CsRb2Sn3Br9 (space group P-3m1) / SevenNet-0 (machine-learned potential) (remark: doubtful: the cell and its end members may not have kept one structure) / energy of mixing from CsSnBr3 and RbSnBr3 in the Pm-3m structure -0.081 meV/atom